amorphous Ga-Zn mixed oxide with a molar Ga-to-Zn ratio of 5:1, Ga atom (bonded to 4 O; 3.37 Å from the defect) at an O vacancy (charge 0; the missing O was bonded to 3 Ga; nearest metals Ga at 1.5 Å, Ga at 1.7 Å, Ga at 2.4 Å, Ga at 3.1 Å and Ga at 3.4 Å) by DFT-r2SCAN (remark: such values missed their lab check; a learned potential made the glass) -> nuclear quadrupole coupling constant C_Q of ⁷¹Ga -14.3 MHz, η (EFG) 0.50
amorphous Ga-Zn mixed oxide with a molar Ga-to-Zn ratio of 2:1, Ga atom (bonded to 5 O; 2.83 Å from the defect) at interstitial H (charge +1; as a hydroxyl; nearest metals Zn at 2.4 Å, Ga at 2.5 Å, Ga at 2.8 Å, Ga at 2.8 Å and Ga at 2.9 Å) by LAK on r2SCAN geometries (remark: such values missed their lab check; a learned potential made the glass; includes a lasting rearrangement of the glass; the sign means little, as η is near 1) -> nuclear quadrupole coupling constant C_Q of ⁷¹Ga 16.4 MHz
amorphous In-Ga mixed oxide with a molar In-to-Ga ratio of 1:2, Ga atom (bonded to 5 O; 3.97 Å from the defect) at interstitial H (charge -1; as H on metal; nearest metals Ga at 1.6 Å, In at 1.9 Å, Ga at 2.9 Å, Ga at 3.3 Å and In at 3.6 Å) by LAK on r2SCAN geometries (remark: such values missed their lab check; a learned potential made the glass; usually not the lowest form at this charge) -> nuclear quadrupole coupling constant C_Q of ⁷¹Ga 12.9 MHz
amorphous In-Ga-Zn oxide (In:Ga:Zn = 1:4:1), Ga atom (bonded to 5 O at 1.87 to 2.10 Å), defect-free, quenched sample 5 by LAK on r2SCAN geometries (remark: such values missed their lab check; a learned potential made the glass) -> nuclear quadrupole coupling constant C_Q of ⁷¹Ga 15.5 MHz
amorphous In-Ga-Zn-O (In:Ga:Zn = 2:3:1), Ga atom (with a share of the trapped electrons; neighbours O at 1.93, 1.95 and 1.99 Å; nearest metal Zn at 2.51 Å; 1.77 Å from the defect) at an O vacancy with one H 3.9 Å away (charge -1; as H on metal; the missing O was bonded to 1 In, 2 Ga and 1 Zn; the metals nearest to the vacant site are Zn at 1.5 Å, Ga at 1.8 Å, Ga at 2.1 Å, Zn at 2.6 Å and In at 3.6 Å) by HSE06 on r2SCAN geometries (remark: such values missed their lab check; a learned potential made the glass; metals trap two of the electrons, and in HSE06 such forms are almost never as stable as charge +1) -> nuclear quadrupole coupling constant C_Q of ⁷¹Ga -28.3 MHz, η (EFG) 0.10
amorphous In-Ga-Zn oxide (In:Ga:Zn = 1:2:1), Ga atom (neighbours O at 1.85, 1.96, 1.97 and 2.19 Å; H at 1.60 Å; nearest metal Ga at 3.04 Å; 1.6 Å from the defect) at interstitial H (charge -1; as H on metal; nearest metals Ga at 1.6 Å, Zn at 2.1 Å, In at 2.8 Å, Zn at 3.0 Å and Zn at 3.2 Å) by DFT-r2SCAN (remark: such values missed their lab check; a learned potential made the glass; usually not the lowest form at this charge) -> nuclear quadrupole coupling constant C_Q of ⁷¹Ga -31.5 MHz, η (EFG) 0.27
amorphous In-Ga mixed oxide with a molar In-to-Ga ratio of 1:5, Ga atom (bonded to 4 O; 3.78 Å from the defect) at an O vacancy holding one H (charge -1; as H on metal; the missing O was bonded to 1 In and 2 Ga; nearest metals In at 1.8 Å, Ga at 2.0 Å, Ga at 2.2 Å, Ga at 3.3 Å and Ga at 3.5 Å) by HSE06 on r2SCAN geometries (remark: such values missed their lab check; a learned potential made the glass; metals trap two of the electrons, and in HSE06 such forms are almost never as stable as charge +1) -> nuclear quadrupole coupling constant C_Q of ⁷¹Ga 23.3 MHz
amorphous Ga-Zn mixed oxide with a molar Ga-to-Zn ratio of 1:1, Ga atom (bonded to 4 O; 3.87 Å from the defect) at interstitial H (charge -1; as a hydroxyl; nearest metals Zn at 2.4 Å, Zn at 2.5 Å, Ga at 2.6 Å, Ga at 2.7 Å and Zn at 2.7 Å) by LAK on r2SCAN geometries (remark: such values missed their lab check; a learned potential made the glass; metals trap two of the electrons; includes a lasting rearrangement of the glass) -> nuclear quadrupole coupling constant C_Q of ⁷¹Ga 20.6 MHz